First-principles data

[r2SCAN+rVV10] Pb2ThGe2O8 (C2/m): heat of formation = -2.2 eV per atom
[PBEsol] LuMgPd2 (P4/mmm, no. 123): heat of formation = -0.8 eV per atom
[r2SCAN] lithium orthotantalate (Li3TaO4) (I4/mmm, no. 139): heat of formation = -2.7 eV per atom
[r2SCAN] B4 magnesium sulphide: heat of formation = -1.7 eV per atom [measured: MgS (Fm-3m): formation enthalpy = -346 kJ/mol, or -1.793 eV/atom (298.15 K)]